First-principles data

Within LDA on rescaled PBEsol geometries, the close-packed A-step edge (square microfacet) on the (111) face of cubic platinum (Fm-3m) (non-reconstructed (557) vicinal slab, 1 ML step height, 13.6 Å terrace width) (remark: the same calculation in r2SCAN+rVV10 missed its lab check) is found to have a step formation energy per period of 390 meV and a step formation energy per length of 141.5 meV/Å. The recoil ejection of SiF from the surface of α-cristobalite SiO2(101) with 4.9 F per nm² (kick along the outward normal to the group SiF as a whole, which has 3 Si-O bonds to the surface and whose Si lies 1.45 Å below the highest atom, 1.63 nm² cell at 0 K, one trajectory after a recoil of 24.24 eV) was studied in r2SCAN molecular dynamics, where its force pulling the SiF back (at 5.45 fs) equals 10.07 eV/Å, its force pulling the SiF back (at 11.11 fs) equals 12.26 eV/Å, its force pulling the SiF back (at 18.4 fs) equals 7.62 eV/Å, its force pulling the SiF back (at 26.95 fs) equals 4.49 eV/Å, its force pulling the SiF back (at 37.5 fs) equals 2.39 eV/Å and its force pulling the SiF back (at 48.12 fs) equals 1.95 eV/Å. O_i migration in tetragonal titanium monoaluminide (P4/mmm) (highest-D direction, near-isotropic, exposed to O2 at 1 bar, Henrian behavior and no compound precipitation assumed) was studied in PBEsol + harmonic transition-state theory on rescaled r2SCAN geometries and vibrations (remark: not checked against measurements; run without spin, though r2SCAN would give the crystal moments; a lower path may have been missed; reaching this path from the most stable site may cost more; beyond the dilute limit, so only a formal value), where its log10 of the permeability in atoms/(m s) (100 °C) equals 51.6, its log10 of the permeability in atoms/(m s) (400 °C) equals 36.6 and its log10 of the permeability in atoms/(m s) (800 °C) equals 29.7. Within r2SCAN with a full core hole, an O atom (neighbours Ga at 1.93 Å (which has 5 O), Zn at 2.04 Å (4 O), Zn at 2.08 Å (5 O), In at 2.21 Å (6 O)) in amorphous In-Ga-Zn-O (In:Ga:Zn = 5:1:3) (melt-quench model no. 3, without defects, 1 eV smearing, energy calibration from the experimental ZnO peak position) (remark: not checked against measurements; a learned potential made the glass) is found to have a peak cross-section of the O K-edge absorption (1st of 3 peaks) of 1.14 Mb, a peak cross-section of the O K-edge absorption (2nd of 3 peaks) of 0.62 Mb and a peak cross-section of the O K-edge absorption (3rd of 3 peaks) of 0.81 Mb. Cr on the Ga site (Cr_Ga) in CuAu-ordered GaAlAs2 (ordered compound, μ_i set to the pure elements) was studied in r2SCAN with HSE06 band edges (remark: not checked against measurements), where its formation energy with Fermi level in mid gap equals 1.58 eV and its most stable charge with Fermi level in mid gap equals 0.00 e. Within r2SCAN-D4/SMD//B3LYP-D4, the aqueous cleavage of the Y-O bond of YCl2(H2O)-OY(OH)2(H2O) (a cluster model of Y2O3) by HF (3 further explicit waters, etchant at 1 mol/L, a path on which the metal first binds the new group) (remark: this method missed its lab check; the change with temperature is unreliable; the metal has fewer neighbors than in many solids, so may react far more easily than its film; the metal may hold too few waters; ωB97M-V's barriers on metals are below measured ones; forms with a further bridge, which can be much lower, were left out) is found to have a log10 of the Eyring rate per bond in s⁻¹ (80 °C, 1 mol/L of etchant) of 7.0. Within LAK on r2SCAN geometries, an O atom (bonded to 1 Ga and 2 Zn; 2.68 Å from the defect) at an O vacancy holding two H (charge 0; as two H on metals; the missing O was bonded to 1 Ga and 2 Zn; nearest metals Zn at 1.5 Å, Zn at 2.7 Å, Zn at 2.8 Å, Zn at 3.5 Å and Ga at 3.5 Å) in InGaZnO4 in the amorphous phase (remark: such values missed their lab check; a learned potential made the glass; the structure isn't a minimum in HSE06; includes a lasting rearrangement of the glass) is found to have a quadrupole coupling C_Q of ¹⁷O of -3.79 MHz. Within LDA, Cd-doped wurtzite ZnO with Cd on 8.33% of cation sites (cell and ions relaxed to zero stress, single Zn44Cd4O48 SQS cell) (remark: the same calculation in r2SCAN+rVV10 missed its lab check) is found to have an optical permittivity perpendicular to c of 5.44 and an optical permittivity along c of 5.45.